Formula; Symmetry; Functional; Remark; Energy relative to the composition-weighted average of Cd2SnSe4 and Cd2SnS4 in their I-42m forms [meV per atom]
Cd2SnSe2S2; Fmm2; r2SCAN50; doubtful: it includes the strain energy of another functional's geometry; 1.333